Relaxed structures from a DFT study of a Si dangling bond (backed by two Si and one O) near the interface of SiO2 on Si(001)

They can include metastable forms and reference structures, such as a clean host or a free molecule. Learned potentials proposed many of the starting structures, and made any amorphous part.

A reaction's end (ClH7O86Si166), relaxed in r2SCAN:
260
Lattice="12.1738 0 0 0 12.1738 0 -0.3008 0.1299 29.8115" pbc="T T T"
O 0.977 8.324 0.002
O 5.981 6.07 0.097
Si 9.368 11.236 0.138
O 3.823 1.385 0.213
Si 2.47 8.944 0.416
Si 2.274 0.919 0.549
O 10.429 10.075 0.492
Si 4.493 5.554 0.636
Si 11.737 7.671 0.63
Si 7.123 10.56 0.637
Si 5.301 1.923 0.696
Si 11.921 3.9 0.728
Si 7.471 6.616 0.664
Si 9.574 3.279 0.893
O 9.896 0.292 1.031
Si 2.333 10.978 1.686
Si 3.529 7.336 1.829
Si 6.123 0.079 1.922
Si 7.213 8.581 1.933
Si 10.922 9.418 1.934
Si 1.127 2.431 1.952
Si 8.426 4.964 2.026
Si 12.115 5.86 1.975
Si 4.83 3.737 2.066
Si 9.674 1.393 2.225
Si 4.185 11.559 3.145
Si 5.337 8.006 3.241
Si 0.526 10.413 3.166
Si 2.931 3.14 3.313
Si 1.773 6.636 3.257
Si 9.049 9.086 3.332
Si 7.813 0.687 3.432
Si 6.655 4.283 3.402
Si 10.26 5.551 3.378
Si 11.594 1.781 3.451
Si 1.137 8.545 4.54
Si 3.555 1.219 4.558
Si 6.004 6.175 4.636
Si 4.764 9.803 4.625
Si 10.886 3.678 4.689
Si 2.374 4.915 4.719
Si 8.452 10.959 4.664
Si -0.039 12.106 4.721
Si 7.212 2.481 4.782
Si 9.664 7.336 4.754
Si 1.79 0.606 6.013
Si 5.341 1.833 6.015
Si 0.53 4.303 6.04
Si 4.213 5.526 6.032
Si 11.532 7.968 6.012
Si 2.942 9.154 5.966
Si 6.606 10.367 6.006
Si 10.27 11.553 6.042
Si 9.073 3.07 6.07
Si 7.813 6.73 6.05
Si 9.676 1.226 7.389
Si 1.151 2.451 7.36
Si 4.785 3.675 7.375
Si 8.436 4.898 7.403
Si -0.064 6.132 7.381
Si 3.58 7.352 7.369
Si 7.22 8.555 7.397
Si 10.888 9.752 7.41
Si 2.368 10.962 7.374
Si 5.996 12.194 7.371
Si 7.831 0.636 8.726
Si 11.5 1.856 8.731
Si 2.965 3.075 8.729
Si 6.609 4.269 8.749
Si 10.277 5.518 8.734
Si 1.763 6.724 8.732
Si 0.539 10.39 8.747
Si 4.183 11.57 8.739
Si 5.406 7.933 8.752
Si 9.052 9.141 8.763
Si -0.069 0.052 10.101
Si 3.573 1.244 10.081
Si 7.239 2.457 10.105
Si 10.901 3.692 10.092
Si 2.379 4.897 10.094
Si 5.999 6.091 10.123
Si 9.645 7.298 10.122
Si 1.132 8.543 10.078
Si 4.806 9.759 10.097
Si 8.444 10.994 10.091
Si 5.401 1.842 11.44
Si 11.485 7.919 11.442
Si 2.97 9.123 11.411
Si 10.268 11.624 11.443
Si 1.751 0.66 11.461
Si 9.068 3.102 11.456
Si 0.57 4.281 11.451
Si 4.177 5.488 11.499
Si 7.827 6.678 11.501
Si 6.621 10.395 11.454
Si 10.842 9.76 12.747
Si 2.36 10.95 12.72
Si 9.685 1.295 12.807
Si 4.809 3.638 12.837
Si -0.03 6.098 12.801
Si 3.539 7.335 12.831
Si 7.203 8.55 12.782
Si 6.009 12.222 12.824
Si 1.189 2.491 12.863
Si 8.451 4.862 12.912
Si 0.542 10.29 14.031
Si 5.378 7.968 14.141
Si 9.003 9.215 14.115
Si 4.138 11.559 14.107
Si 7.844 0.747 14.161
Si 11.508 1.897 14.184
Si 10.36 5.509 14.184
Si 1.748 6.686 14.237
Si 3.043 3.015 14.264
Si 6.579 4.227 14.271
Si -0.035 12.126 15.323
Si 9.723 7.41 15.426
Si 5.977 6.167 15.487
Si 1.068 8.535 15.541
Si 4.764 9.773 15.503
Si 8.401 11.081 15.456
Si 3.58 1.114 15.599
Si 10.937 3.698 15.63
Si 2.504 4.884 15.596
Si 7.135 2.392 15.74
Si 7.942 6.615 16.649
Si 6.412 10.919 16.723
Si 10.387 11.438 16.651
Si 1.785 0.102 16.773
Si 8.884 3.581 16.848
Si 2.841 9.354 16.803
Si 0.69 4.308 16.936
Si 11.27 8.452 16.869
Si 5.504 1.042 16.977
Si 4.304 5.567 17.012
O 8.31 5.089 17.126
O 10.787 9.959 17.231
O 2.341 10.827 17.306
O 0.372 5.761 17.599
H 4.799 4.342 17.713
H 10.379 0.216 17.779
O 7.842 7.623 17.929
O 6.794 10.119 18.119
O 1.26 0.773 18.163
O 1.063 3.356 18.212
O 3.079 8.427 18.151
O 9.202 3.133 18.424
O 11.345 7.84 18.385
Cl 7.993 0.456 18.688
H 8.538 1.659 18.689
Si 4.13 7.288 18.657
Si 11.702 6.344 18.843
Si 7 8.675 18.815
Si 1.585 2.075 19.048
O 10.351 5.482 19.022
O 5.529 8.037 19.003
Si 4.625 1.337 19.218
O 3.194 2.158 19.273
Si 9.649 4.168 19.626
O 4.359 12.014 19.832
O 3.676 6.703 20.129
O 5.647 2.127 20.214
O 0.419 6.328 20.17
O 7.813 8.887 20.193
O 0.758 1.943 20.439
O 10.735 3.383 20.484
O 8.363 4.618 20.461
H 2.139 11.025 20.573
O 6.053 5.77 20.8
H 2.4 7.997 21.082
Si 3.465 11.394 21.061
O 10.569 0.867 21.22
Si 11.526 2.185 21.201
O 8.636 11.191 21.241
O 8.04 1.607 21.286
Si 4.661 6.353 21.391
Si 7.23 4.957 21.545
Si 6.527 2.077 21.574
Si 8.089 9.707 21.562
Si 0.543 6.951 21.654
O 1.704 8.068 21.742
O 4.192 10.095 21.695
Si 9.086 0.467 21.762
O 11.318 7.64 22.053
O 3.337 0.345 22.223
O 6.625 3.584 22.156
O 4.98 7.687 22.231
O 3.98 5.212 22.306
O 6.697 9.756 22.364
O 9.195 9.02 22.497
O 0.808 5.689 22.63
Si 5.193 9.241 22.617
O 5.843 1.095 22.672
O 11.794 2.688 22.715
O 7.773 5.871 22.767
Si 4.314 1.132 23.234
O 3.856 2.675 23.199
O 9.962 4.585 23.185
Si 10.392 8.239 23.218
O 9.018 0.496 23.376
Si 3.864 4.228 23.586
Si 11.005 3.539 23.845
Si 8.953 5.662 23.858
O 9.743 7.045 24.112
Si 1.083 5.333 24.173
O 11.288 9.158 24.214
O 4.94 9.426 24.215
O 2.455 4.519 24.309
O 11.326 0.267 24.474
Si 9.877 0.956 24.648
O 4.251 0.444 24.704
O -0.099 4.366 24.73
O 5.043 4.512 24.668
O 10.113 2.549 24.754
O 1.153 6.7 25.014
O 1.714 11.982 24.99
O 4.8 7.047 25.143
O 8.389 5.106 25.257
Si 5.425 8.503 25.463
O 7.053 8.501 25.596
Si 0.236 12.159 25.623
Si 11.179 9.381 25.826
Si 3.1 12.273 25.789
Si 4.947 5.61 25.857
O 9.132 0.492 25.979
O 9.586 9.425 26.08
O -0.248 10.752 26.302
Si 1.124 7.389 26.473
O 2.262 8.539 26.514
O 0.326 1.32 26.579
O 11.864 8.139 26.629
Si 8.072 9.27 26.606
O 2.922 1.399 26.75
Si 7.756 5.067 26.737
O 6.285 5.732 26.744
O 3.684 5.236 26.772
O 7.47 10.765 26.793
O 3.332 11.01 26.764
O 4.824 8.964 26.899
O 7.472 3.544 27.182
Si 8.29 12.097 27.208
Si 3.333 9.479 27.274
Si 1.566 1.93 27.471
O 1.75 3.551 27.624
O 1.388 6.209 27.574
O 8.737 5.877 27.747
O 7.265 1.025 27.775
Si 2.478 5.008 27.81
O 8.171 8.475 28.01
Si 7.289 2.513 28.405
O 9.321 11.706 28.386
Si 8.742 7.155 28.779
O 1.275 1.209 28.895
O 3.033 9.374 28.862
H -0.155 4.268 29.13
O 5.896 2.622 29.241
H 6.051 10.477 29.195
O 8.569 2.785 29.349
O 3.155 5.167 29.276
O 10.271 7.424 29.316

A reaction's end (ClH7O86Si166), relaxed in r2SCAN:
260
Lattice="12.1738 0 0 0 12.1738 0 -0.3008 0.1299 29.8115" pbc="T T T"
O 0.978 8.327 -0.001
O 5.981 6.07 0.1
Si 9.367 11.245 0.118
O 3.817 1.385 0.21
Si 2.472 8.951 0.404
Si 2.266 0.922 0.535
O 10.425 10.083 0.481
Si 4.492 5.553 0.636
Si 11.74 7.676 0.631
Si 7.122 10.563 0.629
Si 5.294 1.92 0.7
Si 11.915 3.906 0.726
Si 7.467 6.62 0.673
Si 9.568 3.281 0.892
O 9.889 0.299 1.018
Si 2.328 10.981 1.679
Si 3.527 7.34 1.822
Si 6.119 0.077 1.922
Si 1.121 2.431 1.944
Si 7.209 8.588 1.934
Si 10.917 9.427 1.925
Si 8.421 4.964 2.031
Si 12.111 5.865 1.977
Si 4.826 3.736 2.068
Si 9.669 1.393 2.22
Si 4.179 11.557 3.143
Si 5.331 8.007 3.241
Si 0.522 10.415 3.162
Si 2.924 3.137 3.311
Si 1.772 6.638 3.255
Si 9.047 9.089 3.33
Si 7.81 0.685 3.431
Si 11.589 1.78 3.447
Si 6.65 4.281 3.406
Si 10.256 5.552 3.381
Si 1.13 8.545 4.539
Si 3.55 1.216 4.557
Si 5.998 6.175 4.639
Si 4.756 9.801 4.627
Si 10.882 3.676 4.689
Si 2.37 4.914 4.718
Si 8.447 10.958 4.667
Si -0.043 12.106 4.72
Si 7.209 2.478 4.784
Si 9.658 7.338 4.757
Si 1.784 0.604 6.014
Si 5.335 1.828 6.015
Si 0.526 4.302 6.042
Si 4.207 5.524 6.034
Si 11.528 7.966 6.016
Si 2.934 9.151 5.97
Si 6.599 10.364 6.008
Si 10.265 11.552 6.043
Si 9.07 3.067 6.073
Si 7.807 6.73 6.055
Si 9.672 1.224 7.393
Si 1.146 2.45 7.362
Si 4.779 3.669 7.375
Si 8.433 4.896 7.407
Si -0.069 6.13 7.386
Si 3.571 7.348 7.373
Si 7.21 8.553 7.404
Si 10.882 9.751 7.414
Si 2.36 10.96 7.377
Si 5.988 12.189 7.374
Si 7.825 0.631 8.728
Si 11.497 1.852 8.737
Si 2.959 3.072 8.733
Si 6.604 4.261 8.748
Si 10.274 5.514 8.743
Si 1.758 6.719 8.742
Si 4.174 11.568 8.743
Si 5.394 7.931 8.761
Si 9.046 9.138 8.768
Si 0.532 10.387 8.754
Si -0.072 0.049 10.111
Si 3.562 1.241 10.087
Si 7.234 2.45 10.108
Si 10.898 3.684 10.101
Si 2.374 4.891 10.106
Si 5.988 6.08 10.12
Si 9.64 7.296 10.129
Si 1.125 8.54 10.086
Si 4.789 9.759 10.109
Si 8.437 10.991 10.095
Si 5.391 1.84 11.441
Si 2.952 9.128 11.432
Si 10.262 11.621 11.449
Si 1.746 0.656 11.479
Si 9.063 3.091 11.46
Si 0.569 4.267 11.466
Si 4.174 5.484 11.512
Si 7.815 6.66 11.494
Si 11.483 7.913 11.453
Si 6.612 10.391 11.457
Si 9.681 1.288 12.821
Si 4.807 3.63 12.849
Si -0.035 6.086 12.809
Si 3.535 7.337 12.841
Si 7.182 8.529 12.766
Si 10.84 9.76 12.755
Si 2.342 10.953 12.756
Si 5.996 12.221 12.825
Si 1.184 2.478 12.893
Si 8.444 4.849 12.912
Si 8.99 9.172 14.084
Si 0.515 10.309 14.075
Si 4.142 11.548 14.129
Si 7.828 0.747 14.161
Si 11.494 1.898 14.217
Si 10.354 5.483 14.184
Si 1.746 6.675 14.239
Si 5.371 7.974 14.155
Si 3.05 3.003 14.288
Si 6.578 4.219 14.281
Si 9.724 7.385 15.409
Si 8.339 11.026 15.395
Si -0.072 12.144 15.402
Si 5.973 6.166 15.484
Si 1.073 8.526 15.54
Si 4.779 9.778 15.546
Si 3.592 1.093 15.63
Si 2.507 4.879 15.609
Si 10.916 3.696 15.661
Si 7.156 2.393 15.76
Si 7.939 6.62 16.637
Si 10.281 11.365 16.609
Si 1.784 0.092 16.82
Si 11.274 8.417 16.849
Si 2.84 9.34 16.817
Si 6.436 10.929 16.783
Si 8.874 3.576 16.919
Si 0.684 4.308 16.939
Si 5.54 1.051 17.003
Si 4.312 5.567 17.021
O 8.291 5.098 17.111
O 10.742 9.918 17.181
O 2.325 10.804 17.323
O 0.407 5.764 17.614
H 4.813 4.342 17.716
O 7.853 7.656 17.896
Cl 9.874 0.396 18.216
O 1.285 0.748 18.222
O 1.044 3.334 18.201
O 3.077 8.414 18.163
O 6.87 10.172 18.184
O 11.374 7.848 18.378
O 9.157 3.195 18.481
Si 4.151 7.293 18.663
Si 7.031 8.688 18.82
Si 11.734 6.356 18.855
O 10.384 5.506 19.032
O 5.545 8.068 18.974
Si 1.588 2.083 19.064
Si 4.617 1.354 19.212
O 3.201 2.19 19.258
Si 9.667 4.198 19.646
O 4.348 12.026 19.81
O 3.712 6.714 20.138
H 11.573 9.934 20.068
O 5.636 2.149 20.194
O 0.46 6.361 20.177
O 7.841 8.834 20.207
H 11.685 10.576 20.424
O 0.786 1.972 20.467
O 10.764 3.414 20.499
O 8.43 4.708 20.52
H 2.149 11.011 20.577
O 6.065 5.739 20.824
O 8.017 1.506 21.1
H 2.402 8.032 21.118
Si 3.474 11.399 21.052
O 10.599 0.887 21.229
Si 11.544 2.212 21.213
O 8.696 11.17 21.162
Si 4.688 6.361 21.405
Si 6.557 2.048 21.52
Si 8.125 9.707 21.541
Si 7.259 4.954 21.575
Si 9.102 0.459 21.69
Si 0.561 6.945 21.677
O 4.217 10.11 21.686
O 1.732 8.047 21.809
O 6.717 3.535 22.14
O 11.328 7.626 22.067
O 3.349 0.362 22.201
O 5.035 7.706 22.218
O 3.986 5.243 22.332
O 6.728 9.802 22.336
O 9.213 9.035 22.506
O 5.865 1.081 22.633
O 0.804 5.667 22.64
Si 5.232 9.262 22.602
O 11.802 2.7 22.734
O 7.742 5.861 22.828
Si 4.34 1.14 23.207
O 3.9 2.688 23.176
O 9.962 4.597 23.206
Si 10.402 8.239 23.225
O 8.991 0.542 23.306
Si 3.872 4.233 23.593
Si 10.999 3.541 23.861
Si 8.953 5.668 23.885
O 9.739 7.056 24.122
Si 1.083 5.313 24.184
O 11.3 9.158 24.219
O 4.978 9.439 24.201
O 2.454 4.492 24.311
O 11.293 0.254 24.457
Si 9.844 0.953 24.606
O 4.252 0.451 24.678
O 10.097 2.541 24.749
O 5.046 4.517 24.679
O -0.103 4.359 24.754
O 1.159 6.685 25.019
O 1.699 12.003 24.955
O 4.807 7.058 25.138
O 8.414 5.11 25.292
Si 5.437 8.512 25.454
O 7.065 8.496 25.597
Si 0.221 12.169 25.598
Si 11.187 9.386 25.828
Si 3.089 12.281 25.754
O 9.08 0.47 25.922
Si 4.951 5.623 25.86
O 9.594 9.432 26.088
O -0.241 10.762 26.293
Si 1.128 7.385 26.473
O 2.27 8.531 26.503
O 0.317 1.329 26.557
O 11.872 8.144 26.631
Si 8.079 9.266 26.61
O 2.914 1.402 26.723
O 6.287 5.747 26.749
O 3.313 11.013 26.727
Si 7.753 5.069 26.757
O 3.683 5.254 26.77
O 7.463 10.753 26.806
O 4.828 8.983 26.884
O 7.453 3.546 27.188
Si 8.28 12.095 27.19
Si 3.331 9.488 27.256
Si 1.561 1.933 27.45
O 1.752 3.554 27.612
O 1.387 6.213 27.582
O 7.262 1.026 27.767
Si 2.478 5.011 27.808
O 8.731 5.863 27.78
O 8.177 8.468 28.012
Si 7.282 2.509 28.406
O 9.325 11.723 28.366
Si 8.742 7.155 28.794
O 3.027 9.39 28.845
O 1.275 1.211 28.876
H -0.159 4.273 29.128
O 5.891 2.613 29.244
H 6.04 10.476 29.194
O 8.562 2.785 29.348
O 3.158 5.159 29.275
O 10.274 7.425 29.32

A reaction's end (ClH7O86Si166), relaxed in r2SCAN:
260
Lattice="12.1738 0 0 0 12.1738 0 -0.3008 0.1299 29.8115" pbc="T T T"
O 5.978 6.066 0.094
Si 9.368 11.244 0.111
O 3.817 1.384 0.206
Si 2.47 8.948 0.396
Si 2.267 0.918 0.531
O 10.425 10.081 0.473
Si 4.49 5.549 0.632
Si 11.739 7.672 0.627
Si 7.123 10.562 0.624
Si 5.294 1.917 0.697
Si 11.914 3.905 0.723
Si 7.467 6.614 0.662
Si 9.567 3.278 0.887
O 9.89 0.297 1.013
Si 2.329 10.978 1.675
Si 3.526 7.338 1.817
Si 6.12 0.075 1.92
Si 1.121 2.429 1.939
Si 7.21 8.584 1.925
Si 10.916 9.425 1.918
Si 8.42 4.962 2.026
Si 12.11 5.863 1.976
Si 4.827 3.733 2.065
Si 9.669 1.391 2.215
Si 4.179 11.556 3.141
Si 5.332 8.006 3.235
Si 0.521 10.414 3.158
Si 2.923 3.136 3.308
Si 1.772 6.638 3.253
Si 9.046 9.089 3.324
Si 7.81 0.685 3.429
Si 11.589 1.78 3.444
Si 6.649 4.281 3.404
Si 10.253 5.551 3.378
Si 1.129 8.546 4.537
Si 3.549 1.216 4.556
Si 5.997 6.176 4.636
Si 4.756 9.8 4.623
Si 10.881 3.676 4.687
Si 2.369 4.914 4.716
Si 8.446 10.957 4.663
Si -0.044 12.106 4.716
Si 7.209 2.479 4.782
Si 9.656 7.339 4.754
Si 1.784 0.606 6.012
Si 5.335 1.831 6.015
Si 0.524 4.304 6.041
Si 4.205 5.526 6.033
Si 11.526 7.968 6.013
Si 2.933 9.152 5.967
Si 6.598 10.365 6.005
Si 10.265 11.553 6.04
Si 9.069 3.07 6.072
Si 7.804 6.733 6.054
Si 9.671 1.225 7.391
Si 1.145 2.452 7.362
Si 4.778 3.673 7.376
Si 8.431 4.9 7.407
Si -0.071 6.133 7.386
Si 3.569 7.35 7.373
Si 7.207 8.557 7.405
Si 10.881 9.753 7.413
Si 2.359 10.962 7.375
Si 5.987 12.191 7.373
Si 7.823 0.634 8.727
Si 11.496 1.854 8.737
Si 2.957 3.076 8.734
Si 10.272 5.52 8.743
Si 1.754 6.723 8.744
Si 4.172 11.57 8.742
Si 6.602 4.269 8.752
Si 5.389 7.936 8.763
Si 9.044 9.143 8.768
Si 0.532 10.39 8.753
Si -0.075 0.05 10.112
Si 3.56 1.243 10.086
Si 7.232 2.453 10.107
Si 10.898 3.689 10.099
Si 2.372 4.895 10.107
Si 5.987 6.089 10.127
Si 9.638 7.302 10.131
Si 1.123 8.546 10.09
Si 4.784 9.763 10.113
Si 8.434 10.995 10.097
Si 5.389 1.843 11.44
Si 2.947 9.134 11.441
Si 1.744 0.658 11.478
Si 9.062 3.096 11.458
Si 0.566 4.273 11.467
Si 4.17 5.491 11.515
Si 7.815 6.676 11.503
Si 11.478 7.923 11.456
Si 6.608 10.395 11.458
Si 10.258 11.624 11.453
Si 9.68 1.296 12.82
Si 4.806 3.634 12.846
Si -0.035 6.097 12.807
Si 7.186 8.547 12.783
Si 10.829 9.765 12.767
Si 2.33 10.96 12.767
Si 5.991 12.223 12.825
Si 1.183 2.48 12.889
Si 8.444 4.856 12.908
Si 3.533 7.343 12.851
Si 8.985 9.196 14.116
Si 0.498 10.323 14.089
Si 4.137 11.55 14.133
Si 7.825 0.751 14.155
Si 11.495 1.9 14.216
Si 10.352 5.498 14.179
Si 1.737 6.688 14.246
Si 5.374 7.977 14.165
Si 3.047 3.008 14.283
Si 6.579 4.224 14.274
Si 9.707 7.386 15.42
Si 8.359 11.069 15.431
Si -0.102 12.15 15.425
Si 5.976 6.159 15.488
Si 3.585 1.101 15.63
Si 10.927 3.712 15.646
Si 2.507 4.886 15.602
Si 1.053 8.539 15.551
Si 4.769 9.779 15.552
Si 7.155 2.397 15.746
Si 7.937 6.591 16.656
Si 10.272 11.425 16.715
Si 1.773 0.098 16.816
Si 2.826 9.345 16.824
Si 6.433 10.93 16.777
Si 8.893 3.559 16.897
Si 0.693 4.317 16.939
Si 11.244 8.434 16.858
Si 5.54 1.058 16.992
Si 4.305 5.576 17.015
O 8.3 5.071 17.15
O 10.701 9.924 17.198
O 2.326 10.818 17.327
O 0.43 5.772 17.623
H 4.795 4.347 17.712
H 10.038 0.109 17.909
O 7.831 7.629 17.912
O 1.265 0.754 18.22
O 1.048 3.34 18.205
O 3.055 8.417 18.166
O 6.878 10.165 18.175
O 9.237 3.109 18.438
O 11.34 7.829 18.373
Si 4.129 7.293 18.664
Si 7.012 8.681 18.818
Si 11.735 6.349 18.855
O 10.405 5.46 19.017
O 5.519 8.085 18.973
Si 1.589 2.084 19.06
Si 4.635 1.369 19.199
O 3.2 2.173 19.263
Si 9.666 4.156 19.609
O 4.409 12.035 19.807
O 3.714 6.651 20.105
O 5.641 2.177 20.185
O 0.452 6.388 20.183
O 7.827 8.83 20.204
Cl 11.771 10.218 20.23
O 8.395 4.659 20.44
O 0.778 1.968 20.464
O 10.736 3.405 20.526
H 2.203 11.035 20.541
H 11.593 11.403 20.712
O 6.059 5.73 20.812
Si 3.522 11.415 21.037
O 8.021 1.509 21.07
O 10.604 0.857 21.172
Si 11.538 2.209 21.209
O 8.687 11.168 21.155
Si 4.673 6.358 21.385
Si 6.564 2.057 21.508
Si 7.263 4.947 21.535
H 1.682 8.817 21.524
Si 8.12 9.698 21.536
Si 9.091 0.459 21.67
Si 0.546 6.908 21.705
O 4.221 10.119 21.697
O 1.749 7.958 21.951
O 6.738 3.534 22.139
O 11.278 7.53 22.08
O 3.366 0.378 22.183
O 5.047 7.702 22.19
O 3.996 5.245 22.342
O 6.729 9.804 22.339
O 9.212 9.029 22.499
O 5.882 1.079 22.618
O 0.839 5.616 22.629
Si 5.235 9.25 22.595
O 11.777 2.655 22.742
O 7.782 5.856 22.772
Si 4.359 1.141 23.2
O 3.926 2.689 23.174
O 9.981 4.593 23.219
Si 10.382 8.212 23.224
O 9.011 0.571 23.281
Si 3.896 4.233 23.596
Si 11.004 3.525 23.872
Si 8.948 5.658 23.875
O 9.706 7.055 24.145
Si 1.105 5.286 24.183
O 11.3 9.136 24.198
O 4.975 9.423 24.193
O 2.479 4.475 24.327
O 11.293 0.244 24.448
Si 9.847 0.95 24.603
O 4.259 0.442 24.665
O 5.067 4.51 24.688
O 10.102 2.535 24.772
O -0.076 4.325 24.751
O 1.703 12 24.933
O 1.156 6.663 25.009
O 4.809 7.047 25.137
O 8.377 5.092 25.267
Si 5.438 8.503 25.449
O 7.066 8.49 25.59
Si 0.227 12.158 25.585
Si 3.093 12.272 25.738
Si 11.189 9.371 25.809
O 9.069 0.449 25.902
Si 4.957 5.617 25.866
O 9.597 9.43 26.072
O -0.231 10.744 26.27
O 0.321 1.312 26.549
Si 1.127 7.369 26.46
O 2.27 8.514 26.491
O 11.872 8.129 26.614
Si 8.083 9.258 26.601
O 2.917 1.39 26.71
Si 7.75 5.063 26.747
O 3.307 10.999 26.706
O 3.687 5.245 26.773
O 6.287 5.748 26.763
O 7.463 10.743 26.805
O 4.826 8.976 26.877
O 7.452 3.541 27.183
Si 3.327 9.477 27.244
Si 8.279 12.087 27.183
Si 1.566 1.921 27.443
O 1.756 3.541 27.606
O 1.385 6.199 27.572
O 7.264 1.022 27.756
Si 2.479 5 27.806
O 8.743 5.857 27.757
O 8.187 8.459 28
Si 7.283 2.503 28.401
O 9.327 11.723 28.358
Si 8.747 7.143 28.781
O 3.02 9.387 28.833
O 1.28 1.2 28.868
H -0.16 4.275 29.125
O 5.891 2.606 29.239
H 6.039 10.477 29.189
O 8.563 2.781 29.342
O 3.152 5.152 29.275
O 10.276 7.415 29.314
O 0.675 8.452 29.805
